{"formula": "tetragonal In₂ZrBr₆", "sg": "#128", "xc": "HSE06 hybrid DFT", "computed direct band gap [eV]": 2.92}
{"formula": "triclinic TlInCl₂", "sg": "#2", "xc": "r2SCAN+rVV10", "computed direct band gap [eV]": 1.81}
{"formula": "IrPS", "sg": "Pca21", "xc": "HSE06 hybrid DFT", "computed direct band gap [eV]": 3.34}
{"formula": "tetragonal Ca(O₂)₂", "sg": "#141", "xc": "r2SCAN meta-GGA", "computed direct band gap [eV]": 1.37}